| crystal | symmetry | method | remark | volume [A^3/atom] |
|---|---|---|---|---|
| Ni2AgZn | P4/mmm | MACE-MPA-0 (machine-learned potential) | doubtful: it relaxed to a cell whose proportions differ from the given one's by over 8% | 13 |